Computed values

Q: What does DFT (r2SCAN) give for the (100) surface of Mg2Si (space group P4/nmm) (8.3 Å film)?
A: The theoretical bandgap is 0.00 eV.
In experiments on bulk Mg2Si (antifluorite, Fm-3m), the band gap is 0.77 eV (0 K).

Task: estimate the hybrid DFT (HSE06) result for Mo8Ti (space group I4/mmm, No. 139).
Answer: theoretical bandgap 0.00 eV

Q: What does PBEsol+D3 give for a (001)-oriented surface of CdRb2F4 (space group I4/mmm, No. 139) (t_film = 20.7 Å)?
A: The theoretical bandgap is 3.89 eV.

Q: What does hybrid DFT (HSE06) give for Cd2GeSe4 (space group I-42m, No. 121)?
A: The theoretical bandgap is 2.27 eV.

Task: estimate the DFT-PBEsol result for TaTiMoPt (space group I4/mmm).
Answer: theoretical bandgap 0.00 eV

Task: estimate the HSEsol result for a (001)-oriented surface of SnAu (space group Pnma, No. 62) (t_film = 11.1 Å).
Answer: theoretical bandgap 0.00 eV
As measured, bulk SnAu (B8_1, P63/mmc) has a band gap of 0 eV (a metal, no gap).

Q: What does AK13 give for BeCd4MgS3Te3 (space group Cm, No. 8)?
A: The theoretical bandgap is 2.29 eV.

Q: What does optPBE-vdW give for Sc2Ge2Te5 (space group Cm, No. 8)?
A: The theoretical bandgap is 0.71 eV.

Task: estimate the hybrid DFT (HSE06) result for a (11-20)-oriented surface of Zr2S3 (space group R-3, No. 148) (t_film = 9.2 Å).
Answer: theoretical bandgap 0.00 eV

Task: estimate the hybrid DFT (HSE06) result for LaFe2AsN (space group Cmcm).
Answer: theoretical bandgap 0.00 eV

Task: estimate the HISS result for ordered Zr0.5Ti1.5B (space group Cm, No. 8).
Answer: theoretical bandgap 0.00 eV

Task: estimate the hybrid DFT (HSE06) result for a (110)-oriented surface of ytterbium dibromide (YbBr2) (space group Pnnm, No. 58) (t_film = 9.3 Å) (remark: doubtful: two programs disagree under PBEsol; 4f levels left out).
Answer: theoretical bandgap 5.43 eV

Q: What does hybrid DFT (HSE06) give for the (101) surface of Ti5Rh4Pt (space group P4/mmm) (8.6 Å film)?
A: The theoretical bandgap is 0.00 eV.

Q: What does hybrid DFT (HSE06) give for TiTa2Ge6 (space group C222)?
A: The theoretical bandgap is 0.00 eV.

Task: estimate the DFT-PBEsol result for a (11-20)-oriented surface of Al4RhIr2Ti (space group R-3m, No. 166) (t_film = 8.5 Å) (remark: not the ground state).
Answer: theoretical bandgap 0.00 eV

Task: estimate the DFT-PBEsol result for Bi2PtRuTi2 (space group I-42d, No. 122).
Answer: theoretical bandgap 0.74 eV

Task: estimate the HSE12s result for a (001)-oriented surface of PdRa2O3 (space group Immm, No. 71) (t_film = 13.5 Å).
Answer: theoretical bandgap 2.05 eV

Task: estimate the DFT (r2SCAN) result for the (001) surface of Rh (space group Fm-3m) (9.4 Å film).
Answer: theoretical bandgap 0.00 eV
As measured, bulk Rh (Fm-3m) has a band gap of 0 eV (a metal, no gap).

Q: What does HISS give for a (010)-oriented surface of Sn2In2Ag5 (space group P-1, No. 2) (t_film = 10.2 Å)?
A: The theoretical bandgap is 0.00 eV.

Task: estimate the hybrid DFT (HSE06) result for a (10-10)-oriented surface of Pd6Ca2Ge3 (space group P-62m, No. 189) (t_film = 6.3 Å).
Answer: theoretical bandgap 0.00 eV

Task: estimate the r²SCANh result for Zn2CdSTeSe (space group Cm, No. 8).
Answer: theoretical bandgap 1.86 eV

Task: estimate the DFT-PBEsol result for the (11-20) surface of In5NP3As (space group R3m) (8.1 Å film).
Answer: theoretical bandgap 0.81 eV

Task: estimate the hybrid DFT (HSE06) result for CdZn2STe2 (space group I-4m2).
Answer: theoretical bandgap 1.70 eV

Q: What does hybrid DFT (HSE06) give for a (10-10)-oriented surface of PdCo3 (space group P63/mmc, No. 194) (t_film = 8.9 Å)?
A: The theoretical bandgap is 0.00 eV.